Simulation summary

[r2SCAN+U] magnesium nickel oxide Mg₄NiO₅ (Fdd2): mean atomic volume = 9 Å^3/atom
[r2SCAN+rVV10] thallium chloride TlCl₂ (I4₁/a): mean atomic volume = 31 Å^3/atom
[r2SCAN+rVV10] Cs₃Sc₈Hf₄O₈N₈ (R3̄m): mean atomic volume = 14 Å^3/atom
[DFT (r2SCAN)] titanium tin oxide TiSnO₄ (P2/c): mean atomic volume = 11 Å^3/atom